| Compound | Space group | Theory | Remark | Direct absorption edge (α = 1 μm⁻¹) [eV] | Calculated offset of the absorption onset above the band gap [eV] | Direct absorption edge (α = 10 μm⁻¹) [eV] | 589 nm absorption coefficient due to k-conserving transitions [per μm] | Maximum theoretical PV efficiency for a 0.5-micrometer-thick absorber (direct absorption only) [%] |
|---|---|---|---|---|---|---|---|---|
| Rb2LaPmSe4 | P2/m | r2SCAN+rVV10 shifted to the HSE06 gap | 4f levels left out | 3.20 | 0.40 | 3.37 | 0.00 | 2.7 |